Simulation summary

crystal & symmetry & system & method & remark & result \\
\hline
SnAg2Te3 (110) surface & #36 & outermost layer AgSnTe2, subsurface Ag2Te2 & r2SCAN+rVV10 & - & surface energy γ 0.3 J/m^2 \\
Mo2Se3S & P-6m2 & (0001) surface, ending in Se over Mo, Se, Se, Mo, Se and Se, from the bulk band edges & HSE06 & - & ionization potential 5.5 eV \\
MnSb2O4 (210) surface & #135 & outermost layer SbO2, subsurface SbO2, O, Sb (out of SbO), O, Mn2Sb2, O, O, O (out of SbO), O, 2 O (out of SbO2), Sb (out of SbO2) and 2 Mn, from the bulk band edges & HSE06 & - & electron affinity (EA) 3.7 eV \\
sinoite (Si2ON2) & - & neutral nitrogen vacancy defect (Vac_N), N-rich & r²SCAN & - & defect formation energy without geometry optimisation 6.71 eV; ΔM_tot 1 μ_B \\
Pb2O3 & #14 & lead vacancy defect (Vac_Pb), site 4e at 0.39 0.74 0.85, in equilibrium with the phases into which the crystal would decompose & r2SCAN with HSE06 band edges & further charges may be stable; From another starting structure this defect rearranged the whole cell, so a lower form exists, its energies are upper limits, and its levels may be wrong & defect formation energy with EF halfway between the VBM and CBM 1.28 eV \\
PdCo & #63 & dilute Ca impurity & r²SCAN & it replaces Co & E_sol at the solubility limit 2.18 eV; volume change ΔV 13.1 Å³ per solute atom \\
chalcopyrite SnCdSb2 (001) surface & - & outermost layer 2 Sb, subsurface CdSn and, on the other side, outermost layer CdSn, subsurface 2 Sb & r2SCAN+rVV10 & - & γ_avg 0.63 J/m^2; average isotropic surface stress (positive = tensile) 0.6 N/m \\
Ti2PbO6 & #12 & substitutional nitrogen on the oxygen site (N_O), site 4i at 0.35 0 0.89 & r2SCAN with HSE06 band edges & - & number of unpaired electrons in the +3 charge state 0.00; number of unpaired electrons in the +2 charge state 1; number of unpaired electrons in the -1 charge state 0.00 \\
InGaZnO4 & P2/m & Li on Zn's site next to N on O's site, an ordered alloy & HSE06 & the host may rearrange around Li_Zn–N_O(+6); Li_Zn–N_O(+6) may not be converged; N_O(+5) may not be converged & binding energy for (Li_Zn–N_O)[+6] formed from Li_Zn[+1] + N_O[+5] (energy released on pairing) 1.23 eV \\
YAg2GaS4 & P1 & Ag vacancy, site 1a at 0.22 0.94 0.44 & r2SCAN with HSE06 band edges & further charges may be stable & number of unpaired electrons in the 0 charge state 1; number of unpaired electrons in the -1 charge state 0.00 \\
tetragonal zircon BiVO4 & I41/amd & interstitial O & r2SCAN with HSE06 band edges & - & zero-phonon energy for electron capture at a centre of charge -1 2.23 eV; lattice relaxation energy for electron capture by the -1 charge state 1.83 eV; mean phonon energy Eph for capture of an electron by the -1 charge state 52 meV; lower bound to the Huang-Rhys S factor for electron capture at a centre in charge state -1 34.9; classical activation energy for non-radiative electron capture by a centre of charge -1 0.02 eV \\
Ca2P2Se6 & P21/c & (010) surface, ending in Se over Se and CaP, from the bulk band edges & HSE06 & - & ionization potential 6.5 eV \\
Bi2W2O9 & Pbcn & interstitial O & r2SCAN with HSE06 band edges & further charges may be stable & number of unpaired electrons in the +2 charge state 0.00; number of unpaired electrons in the +1 charge state 1; number of unpaired electrons in the 0 charge state 0.00; number of unpaired electrons in the -2 charge state 0.00 \\
Zn4Se3S & R3m & Se vacancy, site 3a at 0 0 0.81, in the growth that favours it most & r2SCAN with HSE06 band edges & further charges may be stable & defect formation energy at the valence band maximum (q = +2) -0.41 eV; defect formation energy at the valence band maximum (q = +1) 1.29 eV; defect formation energy at the valence band maximum (q = 0) 2.08 eV; defect formation energy at the valence band maximum (q = -1) 4.40 eV; defect formation energy at the valence band maximum (q = -2) 6.54 eV \\
ZrO2 & #14 & carbon interstitial migration, monoclinic, q=-2 & HSE06 & - & 2D migration barrier in the (1 0 0) plane 1.99 eV \\
Si5O25P6 & #148 & substitutional boron on the silicon site (B_Si), site 6c at 0 0 0.43 & r2SCAN with HSE06 band edges & further charges may be stable & acceptor ionization energy (0/−1) 2.04 eV; (0/−1) level's depth below the conduction band minimum 5.81 eV \\
alpha-Al2O3 & - & substitutional chlorine on the oxygen site adjacent to substitutional zirconium on the aluminum site (Cl_O–Zr_Al) & HSE06 & Cl_O–Zr_Al(-2) has rearranged away from the named sites; the host may rearrange around Cl_O–Zr_Al(-2); some electrons of Cl_O–Zr_Al(-3) may be the host's own & (−2/−3) level relative to the valence band maximum 8.08 eV; (−2/−3) level's depth below the conduction band minimum 0.02 eV \\
tetragonal TaAgO3 (201) surface & - & outermost layer half a plane of AgO, subsurface O, from the bulk band edges & HSE06 & - & ionization potential 6.9 eV \\
Mn5Ge (001) surface & #65 & outermost layer 3 Mn, subsurface Mn2Ge and, on the other side, outermost layer Mn2Ge, subsurface 3 Mn & r²SCAN & - & γ_avg 1.46 J/m^2; average isotropic surface stress (positive = tensile) 0.8 N/m \\
ordered Hf0.5Zr0.5O2 & #7 & substitutional strontium on the hafnium site adjacent to substitutional yttrium on the hafnium site (Sr_Hf–Y_Hf), an ordered alloy & HSE06 & - & acceptor ionization energy (0/−1) 0.86 eV; (0/−1) level's depth below the conduction band minimum 4.72 eV; (−1/−3) level relative to the valence band maximum 1.46 eV; (−1/−3) level's depth below the conduction band minimum 4.13 eV \\
SnAl4Se7 & #7 & selenium interstitial (Se_i), in the growth that favours it most & r2SCAN+rVV10 with HSE06 band edges & - & defect formation energy at the valence band maximum (q = +2) 0.26 eV; defect formation energy at the valence band maximum (q = +1) 1.05 eV; defect formation energy at the valence band maximum (q = 0) 1.58 eV; defect formation energy at the valence band maximum (q = -1) 3.09 eV; defect formation energy at the valence band maximum (q = -2) 5.29 eV \\
Cd2MgO3 (100) surface & #36 & outermost layer Cd, subsurface O & r²SCAN & - & surface energy γ 1.0 J/m^2 \\
SrMgAu2Ga & I-4m2 & (001) surface, ending in half a plane of Sr over Au & r²SCAN & - & surface relaxation Δz of the outer Sr atoms (relative to the slab center, outward positive) -0.31 Å \\
Cd2GeSiP4 & I-4 & Sm on Cd's site, site 2c at 0 0.5 0.25 & r2SCAN with HSE06 band edges & - & number of unpaired non-4f electrons (q = +1) 0.00; number of unpaired non-4f electrons (q = 0) 1; number of unpaired non-4f electrons (q = -1) 0.00 \\